Crystal & Space group & System & Functional & Result & expt. \\
\hline
IrSn$_{10}$Mg$_{6}$SbO$_{30}$(0 1 0) surface & Cm, monoclinic & - & r2SCAN meta-GGA & surface energy σ 1.00 J/m2 & - \\
Rb$_{2}$HgH$_{4}$(110) surface & Cmcm & - & r2SCAN meta-GGA & surface energy σ 0.20 J/m2 & - \\
CsGd2Ru6Si4As2 & I4/mmm & - & r2SCAN meta-GGA & V/N 19.4 A^3/atom & - \\
Rb4Na3LiCa8I24 & Cm & - & r2SCAN+rVV10 & net spin moment 0.00 Bohr magnetons per atom & - \\
Ba2Zr2Al7Pb & P-3m1 & (0001) surface & r2SCAN meta-GGA & work function 2.50 eV & - \\
CaCdGe2N4 & I-4 & - & r2SCAN+rVV10 & bulk modulus K 137 GPa & - \\
CeHfO$_{4}$ & I4$_{1}$/a & - & HSE06 hybrid DFT & calculated E$_{g}$ (direct) 3.59 eV & - \\
orthorhombic molybdenum trioxide & - & - & r2SCAN+rVV10 & density 5.01 g/cm^3; energy above the convex hull of competing phases 48 meV/atom; cohesive energy (E$_{coh}$) 5.68 eV per atom & density = 4.7 g/cm³ (given as relative density), cohesive energy = 2136 kJ/mol (orthorhombic, atomization energy at 0 K) \\